Computed values

Compound, Symmetry, Theory, K_0 [GPa]
Cs2BaOsO6, Fm-3m, r²SCAN, 70
YPt2GaAl, I-4m2, r²SCAN, 136
C12H16N2O12, P-1, r2SCAN+rVV10, 22
Ca2NiPd2, Immm, r²SCAN, 78
BaCaRu2O8, R-3, r²SCAN, 48
CaLaCu2Ga2, P-3m1, r²SCAN, 60
CaCu4Al8, I4/mmm, r²SCAN, 105
Y4GeTe3, Cmmm, r2SCAN+rVV10, 67
Co2NiPt, P4/mmm, r²SCAN, 224
CaNi5Al7, Imm2, r²SCAN, 131
Ni5Zn4Al, P4/mmm, r²SCAN, 171
La3Pt4In4, Immm, r²SCAN, 99
V5Cr4Ga, P4/mmm, r²SCAN, 124
MgCu4In, F-43m, r²SCAN, 114
Tl2PbCr2O8, R-3m, r²SCAN, 40
Cu3Mn2F12·12H2O, P-1, r2SCAN+U, 36
TiSn3O8, Immm, r²SCAN, 214
Na2Pd3O4, Immm, r²SCAN, 109
La3Pt4As2, C2/m, r²SCAN, 113
Ti2MnNiRh2Al2, P-4m2, r²SCAN, 200
Ir2Al3, P-3m1, r²SCAN, 186
Au(O2)F, C2221, r2SCAN+rVV10, 45
Ba2Ir5B4, Fmmm, r²SCAN, 180
C9H10Br2O, P-1, r2SCAN+rVV10, 13